First-principles data

We ran r2SCAN on cubic ordered In0.75Al0.25N in P-43m, No. 215 and found that its density is 6.284 g/cm³, its mean nearest-neighbor separation is 2.008 angstrom, its a-axis lattice constant is 4.834 angstrom and its ⟨d⟩ from the N site to its 4 NNs is 2.098 angstrom.
We ran r2SCAN on rhombohedral NaLaIn2Cl6 in R3, No. 146 and found that its density is 3.159 g/cm³, its mean nearest-neighbor separation is 2.844 angstrom, its a-axis lattice constant is 7.681 angstrom, its unit-cell parameter c is 18.65 angstrom and its ⟨d⟩ from the La site to its 6 NNs is 2.791 angstrom.
We ran HSE06 on BaSi2 in P4332 (+1% uniaxial strain along [001]) and found that its density is 4.224 g/cm³, its mean nearest-neighbor separation is 2.754 angstrom, its minimum first-shell distance around Ba is 3.372 angstrom, its longest Ba–neighbour distance in the first coordination sphere is 3.417 angstrom and its average strain perpendicular to the loading direction is -0.284 %. In the lab, unstrained BaSi2 (orthorhombic BaSi2 type, Pnma) shows a density of 3.68 g/cm³.
When ZrTiFe4 in F-43m is calculated with r2SCAN (remark: doubtful), the density is 7.104 g/cm³, the mean nearest-neighbor separation is 2.603 angstrom, the a-axis lattice constant is 6.972 angstrom and the ⟨d⟩ from the Zr site to its 16 NNs is 2.923 angstrom.
We ran r2SCAN on LiTiRhPb in F-43m and found that its density is 9.424 g/cm³, its mean nearest-neighbor separation is 2.754 angstrom, its a-axis lattice constant is 6.360 angstrom and its ⟨d⟩ from the Pb site to its 8 NNs is 2.754 angstrom.
We ran r2SCAN on tetragonal Mg3Sn3Zn2O8 in P4mm, No. 99 and found that its density is 5.575 g/cm³, its mean nearest-neighbor separation is 2.075 angstrom, its a-axis lattice constant is 3.102 angstrom, its unit-cell parameter c is 21.29 angstrom and its ⟨d⟩ from the Sn site to its 6 NNs is 2.468 angstrom.
We ran HSE06 on tetragonal Sr2Mn2OS2F2 in I4/mmm, No. 139 and found that its density is 4.355 g/cm³, its mean nearest-neighbor separation is 2.389 angstrom, its a-axis lattice constant is 4.095 angstrom, its unit-cell parameter c is 18.34 angstrom and its ⟨d⟩ from the S site to its 4 NNs is 2.712 angstrom.
When SnZrPb2O7 in C2 is calculated with HSE06, the density is 8.099 g/cm³, the mean nearest-neighbor separation is 2.098 angstrom, the a-axis lattice constant is 7.473 angstrom, the cell parameter along the b axis is 7.506 angstrom, the unit-cell parameter c is 5.384 angstrom and the cell angle beta (conventional cell) is 91.11 deg.
We ran r2SCAN on HfSi4C5 in P3m1 and found that its density is 5.118 g/cm³, its mean nearest-neighbor separation is 1.916 angstrom, its a-axis lattice constant is 3.156 angstrom, its unit-cell parameter c is 13.20 angstrom and its ⟨d⟩ from the Hf site to its 4 NNs is 2.103 angstrom.
We ran PBEsol on tetragonal BaZn2GaGe in I-4m2, No. 119 and found that its density is 6.438 g/cm³, its mean nearest-neighbor separation is 2.757 angstrom, its a-axis lattice constant is 4.406 angstrom, its unit-cell parameter c is 10.91 angstrom and its ⟨d⟩ from the Zn site to its 5 NNs is 2.620 angstrom.
We ran r2SCAN on monoclinic ordered Hf0.25Zr0.75B in Cm, No. 8 and found that its density is 7.675 g/cm³, its mean nearest-neighbor separation is 2.219 angstrom, its a-axis lattice constant is 7.092 angstrom, its cell parameter along the b axis is 6.491 angstrom, its unit-cell parameter c is 4.983 angstrom and its cell angle beta (conventional cell) is 110.8 deg.
We ran r2SCAN on tetragonal BaCu2AsP in I4mm, No. 107 and found that its density is 6.129 g/cm³, its mean nearest-neighbor separation is 2.567 angstrom, its a-axis lattice constant is 4.065 angstrom, its unit-cell parameter c is 12.14 angstrom and its ⟨d⟩ from the Cu site to its 4 NNs is 2.393 angstrom.